Simulation summary

IrCu4Ag [P3m1], +3% uniaxial strain along [11-20], other dimensions held | r2SCAN | mean distance to the nearest neighbour 2.571 Å | shortest distance from Ir to its first shell of neighbours 2.635 Å | longest distance from Ir to its first shell of neighbours 2.944 Å
Cu4Cd2Ge2SeSTe6 [Cm], +3% biaxial strain in the (001) plane, other dimensions held | PBEsol | mean distance to the nearest neighbour 2.501 Å | shortest distance from Se to its first shell of neighbours 2.450 Å | longest distance from Se to its first shell of neighbours 2.696 Å
C18H10Cl2O2S2 [P-1], +1.5% uniaxial strain along [100], other dimensions held | HSE06+D3 | mean distance to the nearest neighbour 1.264 Å | shortest distance from O to its first shell of neighbours 1.224 Å | longest distance from O to its first shell of neighbours 1.224 Å
Sc4As3S [Cmmm, orthorhombic], same cell size and shape as Sc4P3S | r2SCAN | mean distance to the nearest neighbour 2.641 Å | mean distance from the As site to its 6 nearest neighbours 2.648 Å